We ran PBEsol on r2SCAN+rVV10 geometries on a free-standing HfO2 slab (parent phase: tetragonal P42/nmc, orientation: (101), cation layers: 5) (2 oxygen per 45 Å² of each face exchanged for 2 fluorine apiece, indices for lattice parameters 3.6, 3.6 and 5.2 Å) (remark: not checked against measurements; it may have no barrier to the lower form; only metastable) and found that its surface energy (mean of both faces, relative to the crystal and free HF and H2O at 0 K) is -0.20 J/m2, its energy relative to the bulk monoclinic (P21/c) phase and free HF and H2O at 0 K is 77.6 meV per cation, its energy change from the bare film (per O replaced by 2 F, taking up HF and giving off H2O, negative if favorable) is -2.018 eV and its magnitude of the difference between its faces' vacuum levels is 0.02 eV.
When a free-standing (001) slab of monoclinic (P21/c) ZrO2 with 6 cation layers (-1.5% in-plane biaxial strain, unpassivated) is calculated with one-shot HSE06 on r2SCAN+rVV10 orbitals and geometries (remark: not checked against measurements), the surface energy (mean of both faces, relative to the equally strained crystal) is 1.42 J/m2, the energy relative to the bulk monoclinic (P21/c) phase without strain is 398.2 meV per cation and the energy of the equally strained crystal that it was cut from relative to the bulk monoclinic (P21/c) phase without strain is 14.6 meV per cation.
We ran one-shot HSE06 on r2SCAN+rVV10 orbitals and geometries on an unsupported 5-cation-layer (111) slab cleaved from ferroelectric o-Hf0.5Zr0.5O2 (Pca21) (polar axis [001], Hf planes alternating with Zr planes, adsorbed Cl⁻ (positive face) and H⁺ (negative face), each at a coverage of 1 per 45 Å²) (remark: not checked against measurements) and found that its surface energy (mean of both faces, relative to the crystal and free HCl at 0 K) is 0.88 J/m2, its energy relative to the bulk monoclinic (P21/c) phase and free HCl at 0 K is 316.4 meV per cation, its energy of the crystal that it was cut from relative to the bulk monoclinic (P21/c) phase is 66.1 meV per cation and its energy change from the bare film (per pair of charges put on the faces, taking up HCl, negative if favorable) is -2.333 eV.